First-principles data

formula & space group & method & remark & result \\
\hline
Na$_2$CsAs & Fm$\bar{3}$m, no. 225 & DFT (PBEsol) & doubtful & static dielectric constant 34.2 \\
VNi2Ag & P4/mmm & HSE06 hybrid DFT & - & average volume per atom 12.8 Å3/atom \\
Sc2MgSi2 & P4/mbm & r2SCAN+rVV10 & doubtful & N(E) within ~0.2 eV of E$_F$ 0.310 states/eV per atom \\
beta-Sn & I4$_1$/amd, no. 141 & SevenNet-l3i5 (machine-learned potential) & - & lowest zone-centre optic mode frequency (negative when imaginary) 44.18 cm⁻¹ \\